Simulation summary

Within r²SCAN+rVV10, monoclinic CoMnO₃(OH) (Pm, #6) is found to have an E_form of -1.6 eV atom⁻¹. Within r²SCAN+rVV10, triclinic SnMo₂O₅ (P-1, #2) is found to have an E_form of -1.9 eV atom⁻¹. Within DFT (r2SCAN), CaCuZnMnSe4 (Pm) is found to have an E_form of -1.0 eV atom⁻¹. Within r²SCAN+rVV10, rhombohedral AlAsF₆ (R-3, #148) is found to have an E_form of -2.9 eV atom⁻¹. Within r²SCAN+rVV10, monoclinic GaCrMoTe₄ (P2₁/m, #11) is found to have an E_form of -0.3 eV atom⁻¹. monoclinic WCuSi₂ (C2/m, #12) was studied in DFT (r2SCAN), where its E_form equals -0.2 eV atom⁻¹. monoclinic CoThCl₆ (P2/c, #13) was studied in r²SCAN+U+rVV10, where its E_form equals -1.9 eV atom⁻¹. Within r²SCAN+U, rhombohedral Li₇Mn₉Rh₇O₃₂ (R3m, #160) is found to have an E_form of -1.7 eV atom⁻¹. CoPdZrO6 (P-31m) was studied in r²SCAN+U, where its E_form equals -1.6 eV atom⁻¹. YMgAuO3 (P63mc) was studied in DFT (r2SCAN), where its E_form equals -2.6 eV atom⁻¹. Within r²SCAN+rVV10, trigonal Y₄TiSb₅ (P-3m1, #164) is found to have an E_form of -1.2 eV atom⁻¹. Within DFT (r2SCAN), monoclinic NbMoSn₂ (P2/c, #13) is found to have an E_form of 0.0 eV atom⁻¹. hexagonal ThMn₃Au₂ (P6/mmm, #191) was studied in DFT (r2SCAN), where its E_form equals -0.4 eV atom⁻¹. Ba2Sb2Te5 (P21/c) was studied in DFT (r2SCAN), where its E_form equals -1.0 eV atom⁻¹. Within DFT (r2SCAN), monoclinic LiAgGeO₂ (P2₁/c, #14) is found to have an E_form of -1.5 eV atom⁻¹. BiHfCl7 (Pmc21) was studied in rev-vdW-DF2, where its E_form equals -1.5 eV atom⁻¹.